Simulation summary

LuScCCl2 [P2/m] by MS-PBEl (remark: doubtful: it includes the strain energy of another functional's geometry) => energy of mixing from Lu2CCl2 and Sc2CCl2 in the R-3m structure 5.571 meV/atom